Calculated properties

| crystal | space group | system | method | remark | formation energy E_f [eV] |
|---|---|---|---|---|---|
| titanium tin oxide (Ti6Sn2O) | P-3m1, #164 | neutral O self-interstitial (O(i)), 27-atom cell, from the pure elements | MACE-MPA-0 (machine-learned potential) | - | -3.21 |
| Ge9Si7 | Pmm2, #25 | neutral Ge vacancy (VGe) (site 6 of 9), 32-atom cell, Ge-rich | HSE06 hybrid DFT | doubtful: it includes the strain energy of another functional's geometry | 3.12 |
| Al5P3As2 | C2, #5 | neutral As vacancy (VAs), 30-atom cell, from the pure elements | r2SCAN+D3(BJ)-ATM | doubtful: it includes the strain energy of another functional's geometry | 4.73 |
| TiVCSi | Pmm2 | neutral V-on-Ti antisite (12-fold site), 32-atom cell, from the pure elements | PET-OMAD-S (machine-learned potential) | - | 0.38 |
| Pt2S2SeTe | Cm, #8 | neutral S vacancy (VS) (site 2 of 4), 36-atom cell, from the pure elements | DFT-LDA | doubtful: it includes the strain energy of another functional's geometry | 1.82 |
| Ni3Cu | I4/mmm | neutral Ni vacancy (site 2 of 3), 32-atom cell, Ni-rich | r2SCAN+rVV10 | doubtful: it includes the strain energy of another functional's geometry | 1.55 |
| PtNi2Ag3O6 | C2/m | neutral Ni-on-Ag antisite (site 1 of 2), 36-atom cell, from the pure elements | DFT (PBEsol) | doubtful | 0.06 |
| tin silicide (Sn3Si4) | C2/m, #12 | neutral Sn vacancy (VSn) (site 3 of 3), 42-atom cell, Sn-rich | DFT (PBEsol) | - | 3.17 |
| VZr4CN4 | P1, #1 | neutral N vacancy (Vac(N)) (site 4 of 4), 30-atom cell, from the pure elements | HSE06 hybrid DFT | doubtful: it includes the strain energy of another functional's geometry | 3.25 |
| titanium aluminum nitride (TiAl3N4) | I4/mmm, #139 | neutral Al vacancy (VAl) (site 1 of 2), 40-atom cell, from the pure elements | PET-OMat-S (machine-learned potential) | - | 0.47 |
| Nb-Mo compound NbMo5 | C2/m, #12 | neutral Mo vacancy (VMo) (site 3 of 3), 36-atom cell, Nb-rich | PET-MAD-S 1.6 (machine-learned potential) | - | 2.99 |
| SrLaRu2Ge2 | P4mm | neutral Ru vacancy, 24-atom cell, from the pure elements | r2SCAN meta-GGA | - | 1.28 |
| Ga3NPAs | P3m1, #156 | neutral As self-interstitial (As(i)), 36-atom cell, from the pure elements | DFT-LDA | doubtful: it includes the strain energy of another functional's geometry | -0.41 |
| BaSrW2O8 | I-4m2 | neutral O vacancy (site 2 of 2), 36-atom cell, from the pure elements | LAK | doubtful: it includes the strain energy of another functional's geometry | 5.24 |
| BaPb2Ti3O9 | Pm | neutral Ba-on-Pb antisite (site 1 of 2), 30-atom cell, from the pure elements | DFT-LDA | doubtful: it includes the strain energy of another functional's geometry | -4.35 |
| V-Cu-Al compound VCu5Al2 | Pmmm, #47 | neutral Cu vacancy (Vac(Cu)) (next to 4 Al, 2 Cu and 2 V), 32-atom cell, from the pure elements | PET-OMat-S (machine-learned potential) | - | 0.89 |
| Cu2Ba2SSe2 | C2/m, #12 | neutral antisite S on the Se sublattice (SSe), 28-atom cell, from the pure elements | PBEsol+D3(BJ) | doubtful: it includes the strain energy of another functional's geometry | -0.20 |
| magnesium platinum gallium oxide (Mg2PtGaO6) | R3, #146 | neutral Pt vacancy (VPt), 40-atom cell, from the pure elements | HSE06 hybrid DFT | doubtful: it includes the strain energy of another functional's geometry | 8.63 |
| gallium aluminum nitride (Ga6AlN7) | Cm, #8 | neutral Ga vacancy (VGa) (site 3 of 6), 28-atom cell, from the pure elements | PET-OMat-S (machine-learned potential) | - | 7.12 |
| Zn5Hg2S6Se | P1, #1 | neutral Zn vacancy (VZn) (site 3 of 5), 28-atom cell, from the pure elements | DFT-LDA | doubtful: it includes the strain energy of another functional's geometry | 3.83 |
| LaKSiSe4 | P21, #4 | neutral Se vacancy (VSe) (site 1 of 4), 28-atom cell, from the pure elements | SevenNet-l3i5 (machine-learned potential) | - | 2.02 |
| TlAsTe2 | R3m, #160 | neutral antisite Te on the Tl sublattice (TeTl), 28-atom cell, from the pure elements | WC | doubtful: it includes the strain energy of another functional's geometry | 0.94 |
| GaIn7P4As4 | Pmm2, #25 | neutral antisite P on the As sublattice (PAs) (next to 4 In), 32-atom cell, from the pure elements | HSE06 hybrid DFT | doubtful: it includes the strain energy of another functional's geometry | 0.02 |
| Co-Cu-Al compound CoCuAl3 | R3m, #160 | neutral Co vacancy (VCo), 35-atom cell, from the pure elements | DFT (PBEsol) | - | 0.86 |